Simulation summary

## dissociation of adsorbed CH3C(C)CH2 into adsorbed CH3C(C)CH and H on Rh(111)
harmonic transition-state theory on optB88-vdW//rev-vdW-DF2 results
remark: the same calculation in rev-vdW-DF2 missed its lab check on barriers
log10 of the forward rate constant in s⁻¹ (200 °C): 7.6
log10 of the forward rate constant in s⁻¹ (300 °C): 8.6
log10 of the forward rate constant in s⁻¹ (400 °C): 9.3
log10 of the backward rate constant in s⁻¹ (300 °C, per site at unit coverages): 8.2